DFT results

## Ga<sub>3</sub>AsSb<sub>2</sub> (#156), Sn<sub>Ga</sub> defect (next to 4 Sb), 1-in-12 replacement
PBE results
substitutional energy: 0.80 eV

## indium monoantimonide, (110) surface, slab thickness = 9.1 Å
r2SCAN results
specific surface energy: 0.43 J/m2

## MnFeCo (P3m1), (11-20) surface, 4.8 Å film
LDA results
remark: doubtful
average nearest-neighbor distance ⟨d<sub>NN</sub>⟩: 2.259 Å
z<sub>max</sub> − z<sub>min</sub> of the slab's atomic positions: 3.297 Å
smallest interatomic separation: 2.249 Å

## Cs2SiF6 (Fm-3m)
vdW-DF2 results
calculated electronic band gap: 7.00 eV

## BiGaO<sub>3</sub> (#12), (001) surface, slab thickness = 20.7 Å
HSE06@PBE results
conduction band minimum below the vacuum level: 2.96 eV

## C (Fmmm), sheet, 4 layers
rev-vdW-DF2 results
cleavage energy E<sub>cl</sub>: 0.38 J/m2

## Sr<sub>2</sub>Ca<sub>2</sub>Sb<sub>2</sub>O (#44), neutral Sr<sub>Ca</sub> defect (14-fold site), 35-atom simulation cell
PBEsol results
average displacement of first-nearest-neighbor atoms away from the defect site: 0.099 Å
max. displacement of host atoms: 0.103 Å

## cubic Laves phase yttrium dialuminide, neutral Vac<sub>Y</sub> defect, aluminum-rich, 24 atoms/cell
WC results
remark: doubtful: it includes the strain energy of another functional's geometry
defect formation energy: 0.62 eV

## dicobalt carbide (#58), (100) surface, slab thickness = 4.3 Å
PBEsol results
average nearest-neighbor distance ⟨d<sub>NN</sub>⟩: 1.854 Å
z<sub>max</sub> − z<sub>min</sub> of the slab's atomic positions: 2.944 Å
smallest interatomic separation: 1.841 Å

## Cu<sub>3</sub>Sn (#59)
revPBE results
density of states N(E) averaged over approximately E<sub>F</sub> ± 0.2 eV: 0.275 states/eV per atom

## Na3AgGe2S6 (P1)
MACE-MPA-0 (machine-learned potential) results
remark: doubtful: the cell and its end members may not have kept one structure
excess enthalpy over a mechanical mixture of Cmc21 Ag<sub>2</sub>GeS<sub>3</sub> and Cmc21 Na<sub>2</sub>GeS<sub>3</sub>: 6.187 meV atom⁻¹

## SiAl7 (P4/mmm), neutral Al-on-Si antisite, 32-atom cell, Si-rich
PBEsol results
defect formation energy: -0.33 eV